SiC (P63/mmc) by PBEsol+D3(BJ) => average DOS within approximately ±0.2 eV of the Fermi level 0.111 states/eV per atom
monoclinic Bi2FeAlO6 (C2/m, no. 12) by SCAN (remark: doubtful) => maximum spin magnetic moment on a single atom 3.962 μB